Computed values

Compound	Case	Functional	Remark	Lower-bound log₁₀ uptake-rate ratio, oxidised TiN/HfO2, at 250 °C	Upper limit of log10 of the uptake rate on oxidized TiN over that on HfO2 at 250 °C
TiN(111) bearing a full monolayer of O on the next N sites, one third of them capped with H, vs. amorphous HfO2 at 6.7 OH/nm²	initial uptake of MoO2Cl2 after the inhibitor (dimethylamino)trimethylsilane (100 Pa; a full layer wherever it stays), precursor at 10 Pa	transition-state theory on rev-vdW-DF2//r2SCAN+rVV10 (no better than guessing on published processes)	this method missed its lab check on sticking probabilities; first steps on ideal surfaces, not a film's selectivity; one patch of a glass that a learned potential made; the limits are for a further step that takes 1 s or no time; this approach missed its lab check on selectivity; uptake on oxidised TiN is rough	2.2	5.0